{"formula": "clean (-111) face of HfO2 in the monoclinic phase", "case": "F atom (in F3S; bonded to S, and to Hf of the surface; F-S 1.82 Å, F-surface Hf 2.25 Å) of reacted SF4 (split into F3S (on Hf and O) and F (on Hf)), at a coverage of 0.76/nm²", "xc": "r2SCAN+rVV10", "remark": "other products may be lower", "height along the surface normal, measured from the adsorbate-free slab's topmost heavy atom [angstrom]": 1.2}
{"formula": "cubic diindium trioxide", "case": "iridium incorporated on the indium sublattice (Ir_In), charge +3, spin 3/2, on the In site with 6 O at a mean 2.18 Å, about S6 symmetry, nucleus: O with 1 Ir at 1.93 Å and 3 In at 2.27 to 2.38 Å, 1.93 Å from the atom with the most spin, mean of 6 alike", "xc": "DD-PBE0 on HSE06 geometries", "a_iso(¹⁷O) [MHz]": -4.03, "anisotropic ¹⁷O hyperfine coupling constant b (A∥ = a + 2b) [MHz]": 4.93, "¹⁷O quadrupole coupling constant [MHz]": -4.65, "net unpaired spin inside the atomic Voronoi polyhedron [electrons]": 0.164}
{"formula": "RhSi", "sg": "Pnma", "case": "dissolved Zr, rich limits set by the pure elements or spontaneous vacancies, ignoring other compounds", "xc": "r2SCAN", "remark": "this method missed its lab check; may not be converged with the cell's size; this route is in doubt", "equilibrium activation energy Q for diffusion via Rh vacancies in the Rh-rich limit, measured from its lowest-energy site [eV]": 7.20, "Si-rich equilibrium activation enthalpy of diffusion via V_Rh, with its most stable site as the zero of energy [eV]": 3.55}
{"formula": "WC", "sg": "P-6m2", "case": "dissolved Pd, rich limits set by the pure elements or spontaneous vacancies, ignoring other compounds", "xc": "PBEsol on r2SCAN geometries", "remark": "the same calculation in r2SCAN missed its lab check; this route is in doubt", "W-rich equilibrium activation enthalpy of diffusion via V_C, with its most stable site as the zero of energy [eV]": 8.85, "equilibrium activation energy Q for diffusion via C vacancies in the C-rich limit, measured from its lowest-energy site [eV]": 10.32}
{"formula": "SiBr2I2* → SiBr2I* + I* on the Si-terminated Mo5Si3(110) surface", "xc": "harmonic transition-state theory on rev-vdW-DF2", "remark": "this method missed its lab check on barriers; a much lower path may exist; DFT didn't follow the whole path", "lg(k_fwd/s⁻¹) at 200 °C": -5.0, "lg(k_fwd/s⁻¹) at 300 °C": -1.9, "lg(k_fwd/s⁻¹) at 400 °C": 0.4, "log10 of the backward rate constant in site⁻¹ s⁻¹ at 300 °C and unit coverages": -6.2, "log10 of the reactive uptake coefficient per gas-surface collision at T = 300 °C": 0.0}
{"formula": "gaseous Co(SiH3)(CO)", "case": "name: carbonyl(silyl)cobalt", "xc": "binary-encounter-Bethe (BEB) theory on G0W0 levels//ωB97X-D3(BJ)", "remark": "not checked against measurements", "k_ion (Maxwellian electrons, kBT = 2 eV) [m³/s]": 6e-16, "k_ion (Maxwellian electrons, kBT = 3 eV) [m³/s]": 3.9e-15, "k_ion (Maxwellian electrons, kBT = 5 eV) [m³/s]": 2.1e-14, "k_ion (Maxwellian electrons, kBT = 10 eV) [m³/s]": 9.2e-14}
{"formula": "GaMe3 adsorbed on bare TaC(100)", "case": "coverage 0.78 per nm², intact", "xc": "rev-vdW-DF2", "remark": "the same calculation in r2SCAN+rVV10 missed its lab check", "adsorption energy E_ads (negative = exothermic) [eV]": -1.34}
{"formula": "aluminium nitride", "case": "magnesium–scandium defect pair (Mg_Al–Sc_Al), charge 0, spin 1/2, about Cs symmetry, nucleus: N with 2 Al at 1.84 Å, 1 Mg at 1.99 Å and 1 Sc at 2.05 Å, 3.22 Å from the atom with the most spin", "xc": "DD-PBE0 on HSE06 geometries", "isotropic ¹⁴N hfcc [MHz]": 3.02, "axial part b of the ¹⁴N hyperfine interaction (A∥ = a_iso + 2b) [MHz]": 4.07, "quadrupolar coupling constant CQ for nitrogen-14 [MHz]": -0.60, "net unpaired spin inside the atomic Voronoi polyhedron [electrons]": 0.078}
{"formula": "t-PbTiO3(001) (space group P4mm) between Ni-terminated NiAl(001) electrodes in short circuit", "case": "film 16 cation planes thick, bottom/top terminal layers TiO2/PbO, CsCl-type NiAl electrodes adopting the film's in-plane lattice parameter, abrupt, single-domain, polarization directed toward the upper interface", "xc": "RPBE on r2SCAN+rVV10 geometries", "remark": "not checked against measurements", "Ez in the film (+z along the out-of-plane polarization) [MV/cm]": -1.7}
{"formula": "4H-carborundum", "case": "phosphorus–fluorine defect pair (P_Si–F_i), 4H polytype, charge +1, spin 1/2, on the quasi-cubic site of Si, about C1 symmetry, nucleus: P with 4 C at 1.77 to 1.84 Å, part of the defect, 1.77 Å from the atom with the most spin", "xc": "HSE06", "remark": "this charge is never the stable one; the isotropic part lacks core polarization", "isotropic hfcc a(³¹P) [MHz]": -27.4, "dipolar ³¹P hyperfine coupling T (A∥ = A_iso + 2T) [MHz]": -3.18}
{"formula": "Zn segregated at the Σ7 (321)[-111] symmetric tilt grain boundary in fcc Rh", "case": "Γ = 1/0.81 atoms/nm²", "xc": "r2SCAN", "remark": "only its sign was checked against measurements; the host has moments that may be an artifact", "change in ideal work of separation per segregant atom, Rice-Wang thermodynamic model, segregant at its most favourable site on either fracture surface (negative if embrittling) [eV]": -0.77, "work of separation with solute minus that without, per area (solute at the most stable site of either fracture surface) [J m-2]": -0.15}
{"formula": "β-Si3N4(10-10) with surface densities of 4.5 nm⁻² for NH2 and 4.5 nm⁻² for NH", "case": "band of the N-H stretch of hydrogen-bonded NH2 bonded to Hf and Si (one mode per cell) at the reacting site after the step N-H* + HfCl4 → N-HfCl3* + HCl, A_cell = 1.3 nm²", "xc": "r2SCAN+rVV10", "remark": "not checked against measurements; the product may have lower forms", "per-cell infrared absorption intensity for light polarized normal to the surface [km/mol]": 0.2}